crystal  system  theory  remark  result
(001)-oriented Si with an otherwise Cl-saturated 2×1 surface reconstruction  reaction Si3H8(g) → Si3H7* + H* (dissociative adsorption) at the two atoms of one dimer (bare Si and bare Si), 2.36 nm² cell  rev-vdW-DF2//r2SCAN+rVV10  r2SCAN+rVV10 missed its lab check on barriers  E$_{act}$ (adsorbed reactants → TS) 0.29 eV; barrier height measured from the separated reactants -0.46 eV; barrier ΔE‡ to the back reaction 1.88 eV; overall reaction barrier, taken as the largest uphill energy difference from any earlier to any later state 0.29 eV
hydroxylated α-cristobalite SiO$_2$(101) with 4.9 single silanols per nm²  reaction O-H* + Fe(iPr-amd)2 → O-Fe(iPr-amd)* + HiPr-amd (first ligand exchange; iPr-amd = N,N'-diisopropylacetamidinato), 1.63 nm² cell  RPBE//r2SCAN+rVV10  r2SCAN+rVV10 missed its lab check on barriers  barrier height referenced to the adsorbed state 0.39 eV; E$_{TS}$ − E(separated reactants) 1.08 eV; reverse activation barrier measured from the adsorbed final state 0.78 eV; energetic span δE, max(E$_j$ − E$_i$) with state j after state i, desorption included 1.08 eV